AlRu2W (Fm-3m) | r²SCAN | D(E) averaged from about 0.2 eV below to about 0.2 eV above E_F: 1.206 states/eV per atom | Fermi-surface average of v_F: 2.348 10⁵ m/s
fcc Ti | DFT-LDA | D(E) averaged from about 0.2 eV below to about 0.2 eV above E_F: 1.579 states/eV per atom | Fermi-surface average of v_F: 3.791 10⁵ m/s
AuCuSn2 (P-3m1) | r²SCAN | D(E) averaged from about 0.2 eV below to about 0.2 eV above E_F: 0.300 states/eV per atom | Fermi-surface average of v_F: 12.00 10⁵ m/s
In (Cmce) | optB88-vdW | D(E) averaged from about 0.2 eV below to about 0.2 eV above E_F: 0.278 states/eV per atom | Fermi-surface average of v_F: 6.391 10⁵ m/s